When chalcopyrite ZnGeP2 in I-42d is calculated with PBEsol, with HSE06's band energies, the acoustic phonon contribution to electron resistivity (to the nearest 5%) is 10 %, the electron transport relaxation time τ<sub>e</sub> is 86 fs, the best-axis electron mobility from a full-matrix-element calculation is 490 cm²/Vs, the abs(S) at n<sub>e</sub> = 10¹⁸ cm⁻³ (same model) is 420 uV/K, the electron density-of-states effective mass (HSE06) is 1.01 m₀ and the μ<sub>e</sub> ⊥ c (tetragonal, trigonal or hexagonal) is 340 cm²/Vs.